DFT results

formula, symmetry, system, functional, remark, result
Ba2Nb5O9, "P4/mmm, tetragonal", "Sc_Ba defect, 1/4 substitution", WC, doubtful: it includes the strain energy of another functional's geometry, ΔE_sub 2.7 eV
(11-20)-oriented CdGaSbTe surface, "R3m, rhombohedral", 8.8 Å thick, r2SCAN+D3(BJ), -, VBM depth below vacuum 5.2 eV
(010)-oriented BaGa2Pd5 surface, "Immm, orthorhombic", 10.6 Å thick, r²SCAN, -, surface energy per unit area 1.2 J m⁻²
B2 RuV, -, "La_V defect, 1/16 substitution", r²SCAN, -, N(E) within ~0.4 eV of EF 1.324 states/eV per atom